First-principles data

compound, case, functional, remark, result
amorphous InGaZnO4 of low density (5.53 g/cm³), "O atom (bonded to 2 In, 1 Ga and 1 Zn; 3.04 Å from the defect) at an O vacancy holding one H (charge +1; as H on metal; the missing O was bonded to 1 Ga and 2 Zn; nearest metals Ga at 1.7 Å, Zn at 2.0 Å, Ga at 3.0 Å, Zn at 3.1 Å and Ga at 3.7 Å)", DFT-r2SCAN, "not checked against measurements; a learned potential made the glass; without the cell's charged background, about 0.2 eV higher per unit of positive charge; with the core hole its sign may differ", initial-state O 1s binding-energy shift (relative to its element's mean in the defect-free film) 0.39 eV; initial-state O 1s binding-energy shift (relative to the same atom without the defect) 0.16 eV
amorphous SiO2 with 4.1 OH per nm², "N atom (in C12H33HfN4; bonded to 2 C and Hf; one of 3 alike) of reacted Hf(NEtMe)4 (turned into C12H33HfN4 (with H from the slab, on O)), coverage 0.69 per nm²", HSE06 ΔSCF on r2SCAN+rVV10 geometries, "not checked against measurements; one small patch, and a learned potential made the glass; the surface is metastable, as it has a lower form; other products may be lower", core-level N 1s binding-energy shift (relative to N bonded to 2 C and Hf in gaseous Hf(NEtMe)4) -0.70 eV